Simulation summary

formula; symmetry; case; functional; remark; result; experimental value
Cr2Cl5; C2/c; -; HSE03; -; net moment 1.00 μB/atom; -
Li2RhInO4; P-3m1; -; GGA-PBEsol; -; energy of formation -1.40 eV/atom; -
YInGaN3; C2/m; on the lattice of YInAlN3; r²SCAN; -; hole mass (harmonic mean over directions) 0.659 m_e; -
RuCoNiSi6; Imm2; [100]–[001] shear strain: +3%; PET-OMat-S (machine-learned potential); -; "energy relative to the unstrained cell 1.347 meV/atom; shear stress 1.048 GPa"; -
TiIrCo2Si4; Pm; -; GGA-PBE; -; density of states within about 0.2 eV of the Fermi level 0.708 states/eV per atom; -
hexagonal diamond tin; P63/mmc; -; GGA-PBE; -; "density of states within about 0.2 eV of the Fermi level 0.055 states/eV per atom; shear modulus (Hill average) 21.28 GPa; Young's modulus (Hill average) 53.40 GPa; elastic constant C11 67.46 GPa; elastic constant C12 24.10 GPa; elastic constant C13 16.34 GPa"; "Sn (I41/amd): Young's modulus 55 GPa (polycrystal, rolled); Sn (tetragonal, I41/amd): shear modulus 18.4 GPa"
Sc2GaB3N6; Cm; -; GGA-PBEsol; doubtful; hole mass (harmonic mean over directions) 0.690 m_e; -
ordered AlP0.2As0.4Sb0.4; Cm; -1.2% uniaxial strain parallel to [001]; GGA-PBE; -; mean electron mass 0.37 m_e; -
ordered Si2.5Ge0.5Sb4; Cc; -; DFT-LDA; -; energy of formation 0.32 eV/atom; -
wurtzite Si0.5Ge0.5; -; -; GGA-PBEsol; -; calculated band gap 0.39 eV; Si0.5Ge0.5 (alloy, amorphous): optical gap 1.43 eV (film, hydrogenated a-Si,Ge:H, about 50 at.% Ge, magnetron sputtered, Tauc plot)
ordered Sn0.75Si0.25C; P-43m; (001)-plane biaxial strain: +0.5%; RPBE; -; volume 15.3 Å³/atom; -
ordered Cd0.5Zn0.5Te; P-4m2; -; r²SCAN; -; lowest optical phonon at the zone centre (negative if imaginary) 44.80 cm⁻¹; -